Calculated properties

r2SCAN+SOC gives the (110) face of Zr5Mo (space group P4/mmm) (t_film = 7.0 Å) a workfunction of 4.11 eV.
OFR2 predicts that a neutral W_Al center (site 1 of 3) in WAl3 (space group Pmm2) (Al-rich case, periodic cell with 32 atoms) (remark: doubtful: it includes the strain energy of another functional's geometry) has a defect formation energy of 1.41 eV.